Computed values

| crystal | method | distance to the nearest Pt atom (at the easiest hop's saddle) [Å] | height above the clean surface's outermost atom (at the easiest hop's saddle) [Å] | Bader charge (at the easiest hop's saddle) [e] | magnitude of its Hirshfeld spin moment (at the easiest hop's saddle) [μB] |
|---|---|---|---|---|---|
| P monomer on Pt(100) | r2SCAN+rVV10 | 2.17 | 1.71 | 0.53 | 0.00 |